DFT results

compound & symmetry & functional & result \\
\hline
Fe$_{6}$ZrGe$_{6}$ & P6/mmm & r2SCAN & 4p-projected electron count per Ge site in the occupied bands 3.0; centroid of the occupied Ge 4p PDOS (E$_{F}$ = 0) -4.08 eV \\
K3NaTl2Br6 & C2/m & r2SCAN+rVV10 & 3p-projected electron count per K site in the occupied bands 6.0; occupied K 3p band center relative to the valence band maximum -12.28 eV; 6s-projected electron count per Tl site in the occupied bands 1.9; occupied Tl 6s band center relative to the valence band maximum -3.24 eV; 6p-projected electron count per Tl site in the occupied bands 0.8; 4p-projected electron count per Br site in the occupied bands 5.6 \\
SrMn2(PO4)2 & P-1 & r2SCAN+U & 3d-projected electron count per Mn site in the occupied bands 5.2; occupied Mn 3d band center relative to the valence band maximum -2.29 eV; 3p-projected electron count per P site in the occupied bands 1.0; occupied P 3p band center relative to the valence band maximum -6.03 eV; 2p-projected electron count per O site in the occupied bands 5.1; occupied O 2p band center relative to the valence band maximum -3.83 eV \\
BiZrMg$_{14}$ & Amm2 & r2SCAN & 4d-projected electron count per Zr site in the occupied bands 3.8; centroid of the occupied Zr 4d PDOS (E$_{F}$ = 0) -1.37 eV; 6s-projected electron count per Bi site in the occupied bands 1.9; centroid of the occupied Bi 6s PDOS (E$_{F}$ = 0) -11.74 eV; 6p-projected electron count per Bi site in the occupied bands 4.3; centroid of the occupied Bi 6p PDOS (E$_{F}$ = 0) -3.56 eV \\
Ga$_{12}$CoSc$_{4}$ & Im$\bar{3}$m & r2SCAN & 3d-projected electron count per Sc site in the occupied bands 2.0; centroid of the occupied Sc 3d PDOS (E$_{F}$ = 0) -2.23 eV; 3d-projected electron count per Co site in the occupied bands 8.0; centroid of the occupied Co 3d PDOS (E$_{F}$ = 0) -1.72 eV; 4s-projected electron count per Ga site in the occupied bands 1.1; centroid of the occupied Ga 4s PDOS (E$_{F}$ = 0) -6.52 eV \\
Y6InAl5 & Immm & r2SCAN & 3p-projected electron count per Al site in the occupied bands 2.2; centroid of the occupied Al 3p PDOS (E$_{F}$ = 0) -2.26 eV \\
Mn$_{3}$Sm$_{2}$Sb$_{4}$S$_{12}$ & P$\bar{1}$ & r2SCAN & 5d-projected electron count per Sm site in the occupied bands 1.8; 3d-projected electron count per Mn site in the occupied bands 5.3; occupied Mn 3d band center relative to the valence band maximum -2.85 eV; 5s-projected electron count per Sb site in the occupied bands 1.9; occupied Sb 5s band center relative to the valence band maximum -8.47 eV; 5p-projected electron count per Sb site in the occupied bands 2.3 \\
Hf2Au6In & C2/m & r2SCAN & 5d-projected electron count per Hf site in the occupied bands 3.1; centroid of the occupied Hf 5d PDOS (E$_{F}$ = 0) -3.31 eV; 5d-projected electron count per Au site in the occupied bands 9.6; centroid of the occupied Au 5d PDOS (E$_{F}$ = 0) -5.35 eV; 5s-projected electron count per In site in the occupied bands 1.3; centroid of the occupied In 5s PDOS (E$_{F}$ = 0) -6.71 eV \\
Rh3SnH & Pm-3m & r2SCAN & 1s-projected electron count per H site in the occupied bands 1.1; centroid of the occupied H 1s PDOS (E$_{F}$ = 0) -7.57 eV \\
C$_{4}$H$_{4}$CuN$_{3}$O$_{3}$ & Pnma & r2SCAN+rVV10 & 2p-projected electron count per N site in the occupied bands 2.8; occupied N 2p band center relative to the valence band maximum -6.88 eV; 1s-projected electron count per H site in the occupied bands 0.6; occupied H 1s band center relative to the valence band maximum -7.18 eV \\
TaRh2Au & P4/mmm & r2SCAN & 5d-projected electron count per Ta site in the occupied bands 3.7; centroid of the occupied Ta 5d PDOS (E$_{F}$ = 0) -4.03 eV; 4d-projected electron count per Rh site in the occupied bands 8.3; centroid of the occupied Rh 4d PDOS (E$_{F}$ = 0) -3.25 eV; 5d-projected electron count per Au site in the occupied bands 9.5; centroid of the occupied Au 5d PDOS (E$_{F}$ = 0) -5.93 eV \\
CdEuB$_{5}$O$_{10}$ & P2$_{1}$/c & r2SCAN & 2p-projected electron count per B site in the occupied bands 1.1; occupied B 2p band center relative to the valence band maximum -5.24 eV; 2p-projected electron count per O site in the occupied bands 4.9; occupied O 2p band center relative to the valence band maximum -3.06 eV \\
Ni$_{4}$CaGe$_{6}$ & I$\bar{4}$2m & r2SCAN & 3d-projected electron count per Ni site in the occupied bands 8.9; centroid of the occupied Ni 3d PDOS (E$_{F}$ = 0) -2.70 eV; 4s-projected electron count per Ge site in the occupied bands 1.5; centroid of the occupied Ge 4s PDOS (E$_{F}$ = 0) -9.02 eV; 4p-projected electron count per Ge site in the occupied bands 2.9; centroid of the occupied Ge 4p PDOS (E$_{F}$ = 0) -3.97 eV \\
TiMn3Pd12 & P4/mmm & r2SCAN & 3d-projected electron count per Ti site in the occupied bands 2.6; centroid of the occupied Ti 3d PDOS (E$_{F}$ = 0) -2.56 eV; 3d-projected electron count per Mn site in the occupied bands 5.4; centroid of the occupied Mn 3d PDOS (E$_{F}$ = 0) -2.91 eV; 4d-projected electron count per Pd site in the occupied bands 9.3; centroid of the occupied Pd 4d PDOS (E$_{F}$ = 0) -2.79 eV \\
SnHoCsCl$_{6}$ & P312 & r2SCAN+rVV10 & 5p-projected electron count per Cs site in the occupied bands 6.0; occupied Cs 5p band center relative to the valence band maximum -6.94 eV; 5d-projected electron count per Ho site in the occupied bands 1.7; 5s-projected electron count per Sn site in the occupied bands 2.0; occupied Sn 5s band center relative to the valence band maximum -4.17 eV; 5p-projected electron count per Sn site in the occupied bands 1.3 \\
Y2MgAg5 & I4/mmm & r2SCAN & 4d-projected electron count per Y site in the occupied bands 2.2; centroid of the occupied Y 4d PDOS (E$_{F}$ = 0) -2.09 eV; 4d-projected electron count per Ag site in the occupied bands 9.8; centroid of the occupied Ag 4d PDOS (E$_{F}$ = 0) -5.20 eV \\